Calculated properties

Task: estimate the LAK on r2SCAN geometries result for an O atom (bonded to 1 In, 1 Ga and 1 Zn; 2.56 Å from the defect) at an O vacancy (charge +2; the missing O was bonded to 2 In and 1 Zn; nearest metals In at 2.1 Å, In at 2.4 Å, Zn at 2.7 Å, Ga at 3.1 Å and Zn at 3.4 Å) in a-InGaZnO (In:Ga:Zn = 2:1:2) (remark: such values missed their lab check; a learned potential made the glass; the sign means little, as η is near 1).
Answer: ¹⁷O quadrupolar coupling constant C_Q -5.00 MHz

Task: estimate the rev-vdW-DF2 result for the band of the antisymmetric C-H stretch of CH3 bonded to N (mixed with the antisymmetric C-H stretch of CH3 bonded to C; the higher in wavenumber of 2 such; 6 modes per cell) at the reacting site after the step Hf(NEtMe)4 → Hf(NEtMe)3* + NEtMe* on bare Si(100), with buckled dimers (p(2×2)) (1.2 nm² cell) (remark: the product may have lower forms).
Answer: average length of the bonds undergoing the stretching vibration 1.104 Å

Task: estimate the r2SCAN+rVV10 result for the reaction O-AlMe2* + H2O + H2O → O-AlMe(OH)* + CH4 + H2O (co-reactant's ligand exchange; following O-H* + AlMe3 → O-AlMe2* + CH4; the grafted Al is bonded to one O and one OH of the surface) on α-cristobalite SiO₂(101) with single silanols (one OH per surface Si) at 4.9 per nm² (1.63 nm² cell).
Answer: Al-O bond length of the newly formed bond in the product 1.75 Å

Task: estimate the HSE06 (partly with r2SCAN force constants) + T-matrix and Boltzmann transport result for a Hf-for-Al substitution in α-Al₂O₃ (charge +1, no free-carrier scattering, averaged over directions) (remark: the same calculation in r2SCAN missed its lab check on dopants that give free carriers; the defect's scattering is probably a little low; may not be converged in the phonon mesh).
Answer: defect density required to reduce the lattice thermal conductivity by 10% at room temperature 1.4e+19 cm^-3 and defect density required to reduce the lattice thermal conductivity by 50% at room temperature 2.8e+20 cm^-3

Task: estimate the r2SCAN+rVV10 result for a free-standing (100) film of 6 cation layers cut from antipolar orthorhombic (Pbca) HfO2 (indexed on a 10.0 × 5.2 × 5.0 Å cell, 2×1 cell, bare) (remark: not checked against measurements; the k-mesh can miss a band edge).
Answer: E_vac − E_VBM averaged over both surfaces 8.11 eV, EA (average of both surfaces) 3.75 eV and theoretical bandgap energy (counting any surface states) 4.36 eV

Q: What does r2SCAN meta-GGA give for the (132) twin boundary in C54 TiSi2 (with a the shortest axis and c the longest)?
A: The smallest distance between two Si atoms is 2.44 Å, the min. Si-Ti interatomic distance, d_min is 2.47 Å and the smallest distance between two Ti atoms is 3.09 Å.

Task: estimate the r2SCAN-D4//ωB97X-D3(BJ) result for the gas-phase dissociation InH3(py) → InH3 + pyridine (py: pyridine) (remark: not checked against measurements).
Answer: bond cleavage energy at 0 K 0.86 eV

Task: estimate the HSE06 ΔSCF result for a Si atom (bonded to 3 Si at 2.35 to 2.41 Å; 3.5 Å from the defect's centre; 8.4 Å into the Si from the interface) at a Si vacancy (charge -2; 6.7 Å into the Si from the interface) in a stack of Si(110)–SiO₂ interface (remark: atoms' shifts narrowly missed their lab check; one small model of the interface; the frozen core made Si's shifts 12% too large in test molecules).
Answer: ΔBE(Si 2p) vs. the interior mean of defect-free Si -1.00 eV

Task: estimate the r2SCAN+rVV10 result for the reaction Si-Si + HF → Si-F + H-Si of one molecule with one Si-Si bond in Si₄₀O₇₀ model of amorphous SiOₓ with x = 1.75 (at one 2.38 Å bond picked as typical, with the attacked Si bonded to 3 O and 1 Si, and the leaving Si to 3 O and 1 Si at angles of 109°, 110° and 117° to the bond, at the transition state) (remark: the glass is a bond-switching model; other bonds change too).
Answer: partial-Hessian imaginary frequency (remaining host atoms fixed) 969 cm-1, separation between the attacked Si and the departing Si 2.72 Å, Si(attacked)–F(molecule) distance 1.99 Å, F–H distance (F from the molecule, H the transferred atom) 1.20 Å and distance d(Si–H) between the leaving and transferred atoms 1.77 Å

Q: What does rev-vdW-DF2 give for Al(CH₃)₃ adsorbed on (111)-oriented, Al/Sc-terminated Al₃Sc after prior adsorption of 8.6 Cl atoms per nm² (1.16 nm² cell) (remark: this method missed its lab check on clean surfaces)?
A: The surface binding energy of the adsorbate, Eb (negative if bound) is -0.54 eV.

Task: estimate the transition-state theory on optB88-vdW//r2SCAN+rVV10 result for trichloro(cyclopentadienyl)hafnium adsorbed on a full inhibitor layer of bis(dimethylamino)dimethylsilane (bound by SiMe2(NMe2)2 → SiC4H12N* + C2H6N*; 1.3 per nm²) on bare W(110) (1.48 nm² cell, gas at 10 Pa) (remark: not checked against measurements; with estimated vibrations).
Answer: log10 θeq of the intact molecule at 250 °C, neglecting reactions -8.3

Task: estimate the detailed balance with unit sticking on r2SCAN+rVV10//rev-vdW-DF2 result for CH₃NH₂ adsorbate on the silicon-terminated (112) face of tetragonal-phase MoSi₂ (remark: the same calculation in rev-vdW-DF2 missed its lab check on binding energies).
Answer: log10(kd/s⁻¹) for desorption at 200 °C 2.6, log10(kd/s⁻¹) for desorption at 300 °C 5.0 and log10(kd/s⁻¹) for desorption at 400 °C 6.6